Computed values

Crystal & Symmetry & System & Method & Remark & Result \\
\hline
Y$_{2}$WCo$_{2}$ & Immm & - & r²SCAN & - & density of states within about 0.2 eV of the Fermi level 0.820 states/eV per atom \\
VCu$_{8}$ & I4/mmm & uniaxially strained by +4.5% along [001], zero transverse strain & SevenNet-0 (machine-learned potential) & not the ground state & energy relative to the unstrained cell 11.31 meV/atom; uniaxial stress, positive in tension 6.288 GPa \\
Ga$_{2}$B$_{2}$As$_{3}$Sb & P3m1 & - & PET-OMat-S (machine-learned potential) & - & bulk modulus 73 GPa \\
hemusite (Cu$_{6}$SnMoS$_{8}$) & - & applied [110]–[001] shear of +1.8% & B3PW91 & - & theoretical band gap 2.13 eV \\
nitrogen(IV) oxide (NO$_{2}$) & P$\bar{1}$ & 1.5 GPa & AK13 & doubtful & electron effective mass 4.70 electron masses \\
Cd6Zn2Se5Te3 & P3m1 & - & HSE06 & - & theoretical smallest direct gap 0.890 eV \\
CdZn3S2Te2 & R3m & - & Stillinger-Weber (force field) & - & lowest optical phonon at the zone centre (negative if imaginary) 44.36 cm⁻¹ \\
NiPd$_{2}$Co & I4/mmm & - & HSE12 & - & theoretical band gap 0.00 eV \\